Simulation summary

We ran r2SCAN on Sc6AgAuIn4 (I4/mmm) and found that its density ρ is 6.663 g/cm^3, its mean nearest-neighbour distance is 3.014 Å and its mean distance d_avg of the 8 nearest atoms from the Ag site is 2.929 Å. We ran PBEsol on ErSi2 (P6/mmm) (remark: not the ground state) and found that its density ρ is 6.959 g/cm^3, its mean nearest-neighbour distance is 2.550 Å, its a is 4.024 Å, its lattice parameter c is 3.801 Å and its mean distance d_avg of the 12 nearest atoms from the Er site is 3.002 Å. Experiment gives it a density of 7.257 g/cm³ (X-ray) and a = 3.799, c = 4.089 Å (AlB2 type). We ran r2SCAN on Al3InN2PAs (P1) and found that its density ρ is 4.215 g/cm^3, its mean nearest-neighbour distance is 2.079 Å, its a is 5.052 Å, its unit-cell parameter b is 5.195 Å, its lattice parameter c is 6.038 Å and its mean separation ⟨d⟩ between indium and its 2 closest neighbors is 2.245 Å. When ScTaN2O (Ima2) is calculated with PBEsol, the density ρ is 7.797 g/cm^3, the mean nearest-neighbour distance is 2.051 Å, the a is 7.705 Å, the unit-cell parameter b is 5.361 Å, the lattice parameter c is 5.566 Å and the mean distance d_avg of the 5 nearest atoms from the Sc site is 2.183 Å.